TaS3 [P-1]
functional: vdW-DF3-opt2
theoretical density: 6.14 g/cm³
E_hull (compound itself excluded from the hull): 85 meV per atom
DOS at the Fermi level: 0.19 per eV per atom
lab value: TaS3 (monoclinic, P21/m): density 6.2 g/cm³ (X-ray diffraction)

ScNb2O2N3 [Cmcm]
functional: r2SCAN meta-GGA
theoretical density: 4.87 g/cm³
E_hull (compound itself excluded from the hull): 32 meV per atom
cohesive energy (E_coh): 6.69 eV/atom

TaVO5 [P4/n]
functional: r2SCAN+U+rVV10
theoretical density: 5.86 g/cm³
E_hull (compound itself excluded from the hull): -12 meV per atom

BaLaNbVO6 [C2/m]
functional: r2SCAN meta-GGA
theoretical density: 6.56 g/cm³
cohesive energy (E_coh): 6.62 eV/atom

ZnAl3GeN5 [C222_1]
functional: r2SCAN meta-GGA
theoretical density: 4.46 g/cm³
cohesive energy (E_coh): 5.09 eV/atom

Pt3Ge2 [P-3m1]
functional: DFT (PBEsol)
theoretical density: 14.45 g/cm³
E_hull (compound itself excluded from the hull): 121 meV per atom
DOS at the Fermi level: 0.39 per eV per atom

KSrHg2Sb2 [P-3m1]
functional: r2SCAN meta-GGA
theoretical density: 6.51 g/cm³
E_hull (compound itself excluded from the hull): 61 meV per atom
cohesive energy (E_coh): 2.02 eV/atom
DOS at the Fermi level: 0.35 per eV per atom

ScHfB4 [P6/mmm]
functional: r2SCAN meta-GGA
theoretical density: 7.41 g/cm³
E_hull (compound itself excluded from the hull): 7 meV per atom
cohesive energy (E_coh): 6.85 eV/atom
DOS at the Fermi level: 0.20 per eV per atom

CaZr4P5 [R-3m]
functional: r2SCAN meta-GGA
theoretical density: 4.76 g/cm³
E_hull (compound itself excluded from the hull): 14 meV per atom
cohesive energy (E_coh): 5.69 eV/atom
DOS at the Fermi level: 0.37 per eV per atom

CuTeSeI [P2_1/c]
functional: r2SCAN+rVV10
theoretical density: 5.65 g/cm³
E_hull (compound itself excluded from the hull): -20 meV per atom
cohesive energy (E_coh): 2.86 eV/atom

TiMo4Al3 [Im-3m]
functional: r2SCAN meta-GGA
theoretical density: 6.99 g/cm³
E_hull (compound itself excluded from the hull): 326 meV per atom
cohesive energy (E_coh): 4.75 eV/atom
DOS at the Fermi level: 0.85 per eV per atom

ZnAl2SiN4 [P-42m]
functional: r2SCAN meta-GGA
theoretical density: 4.10 g/cm³
E_hull (compound itself excluded from the hull): 60 meV per atom
cohesive energy (E_coh): 5.30 eV/atom